According to HISS, a Hg substitutional on Hf (Hg_Hf) in monoclinic HfO2 (P21/c) (spin-polarized, total moment 1 μB at charge state -3 and 0 μB at charge state -4, not the lowest-energy structure but a metastable one at charge state -4) (remark: one charge is never the lowest (negative U)) has a mass-weighted displacement ΔQ between the charge states (-3/-4) of 15.64 amu^½ Å and a largest displacement of an atom between the charge states (-3/-4) of 1.12 Å.

At the r2SCAN+rVV10 level, EtSH adsorbed on AlN(0001), with NH2 on three in four of the top Al atoms and NH3 on the rest (molecular adsorption, coverage 1.00 nm⁻²) (remark: the slab has an unscreened polarization field) shows a net Bader charge on the adsorbate of -0.02 e and a vacuum level shift on adsorption of 0.26 eV.

At the hybrid DFT (HSE06) level, m-ZrO2 (space group P21/c) with substitutional Al at 3.12% and Y at 3.12% of cation sites plus charge-compensating vacancies at 1.56% of O sites (no applied stress, one SQS realization with cell contents Zr30AlYO63) (remark: not checked against measurements) shows a shortest edge of the pseudocubic cell of 5.159 Å, a middle edge of the pseudocubic cell of 5.195 Å and a longest edge of the pseudocubic cell of 5.307 Å.

At the r2SCAN+rVV10 level, a C atom (in C7H12NZr; bonded to H, 2 C and Zr; one of 5 alike) of the adsorbed product of the step O-Zr(C5H5)(NMe2)2* → O-ZrH(C5H5)(NMe2)* + MeN=CH2 (earlier: ZrCp(NMe2)3 binds at O-H and loses NMe2 as HNMe2) on α-cristobalite SiO2(101) with 4.9 single silanols per nm² (coverage 0.61 per nm²) (remark: the product may have lower forms) shows a bond length C-H of 1.08 Å, a shortest bond length C-C of 1.41 Å, a longest bond length C-C of 1.42 Å, a bond length C-Zr of 2.52 Å and a height above the adsorbate-free surface's top heavy atom of 1.8 Å.

According to r2SCAN + transition-state theory, vacant O site in amorphous In–Ga–Zn oxide (In:Ga:Zn = 10:1:1) (177-atom model no. 7) (remark: a learned potential made the glass; not checked against measurements; the highest saddle's energy is only estimated; corrected for the glass's own relaxation) has a log10 of the defect's diffusivity in cm²/s (charge +2, at 100 °C) of -17.8, a log10 of the defect's diffusivity in cm²/s (charge +2, at 200 °C) of -14.5, a log10 of the defect's diffusivity in cm²/s (charge +2, at 300 °C) of -12.4 and a log10 of the defect's diffusivity in cm²/s (charge +2, at 400 °C) of -10.9.

At the rev-vdW-DF2 level, SiBr2Cl2 adsorbed on Si-terminated tetragonal WSi2(112) (remark: this method missed its lab check) shows an adsorption energy (negative if bound) of -0.48 eV and a formation energy (against HCl(g), SiH4(g), HBr(g) and H2(g)) of -3.55 eV.

According to hybrid DFT (HSE06), N on O's site next to Si on Ga's site in InGaZnO4 (P2/m) (Ga and Zn ordered in rows, charge +1, spin 1/2, on the O site with 2 Ga and 2 Zn at a mean 2.03 Å, about C1 symmetry, nucleus: Si with 3 O at 1.64 to 1.69 Å and 1 N at 1.76 Å, part of the defect, 1.76 Å from the atom with the most spin) (remark: the isotropic part lacks core polarization) has a principal ²⁹Si hyperfine value (smallest in size) of 34.1 MHz, a principal ²⁹Si hyperfine value (middle in size) of 35.5 MHz and a principal ²⁹Si hyperfine value (largest in size) of 35.9 MHz.

At the r2SCAN + T-matrix and Boltzmann transport level, a B substitutional on Ga (B_Ga) in zincblende GaP (F-43m) (neutral charge state) (remark: this method missed its lab check) shows a lattice thermal conductivity at 300 K (1e17 defects/cm³) of 104 W/(m K), a lattice thermal conductivity at 300 K (1e18 defects/cm³) of 103 W/(m K), a lattice thermal conductivity at 300 K (1e19 defects/cm³) of 95.1 W/(m K), a lattice thermal conductivity at 300 K (1e20 defects/cm³) of 60.9 W/(m K) and a lattice thermal conductivity at 300 K (1e21 defects/cm³) of 23.8 W/(m K).

At the ωB97M-V//ωB97X-D3(BJ) level, fragmentation of a free LuO molecule into Lu⁺ + O⁻ by inelastic electron scattering (remark: not checked against measurements) shows a thermochemical threshold energy at 0 K of 10.30 eV.

At the r2SCAN on r2SCAN+rVV10 geometries level, a surface Zn atom (bonded to 4 O; 1.3 Å below the adsorbate-free surface's top heavy atom; one of 3 alike) beside reacted GaMe3 (split into C2H6Ga (on O) and CH3 (on Zn)) on hydroxylated w-ZnO(0001) with a bridging OH coverage of 5.6 nm⁻² (adsorbate coverage of 0.92 per nm²) (remark: the slab has an unscreened polarization field; other products may be lower) shows a Bader charge of Zn (ground state) of 1.28 e, a Bader charge of Zn (with the core hole, counting its charge) of 1.85 e and a range of the initial-state Zn 2p3/2 shifts over the like atoms (highest less lowest) of 0.31 eV.

At the r2SCAN-D4//ωB97X-D3(BJ) level, the gas-phase dissociation GeF(dmamp) → GeF + dmamp (dmamp: 1-dimethylamino-2-methyl-2-propoxo) (remark: not checked against measurements) shows a bond dissociation energy at 0 K of 4.44 eV.

At the r2SCAN+rVV10 level, ZrO2:Ce (Pca2₁, Ce on 3.12% of cation sites) (no applied stress, one SQS realization with cell contents Zr31CeO64) shows a volume per cation site of 34.13 Å³ and a mean polar displacement of the anions from their fluorite sites of 0.284 Å.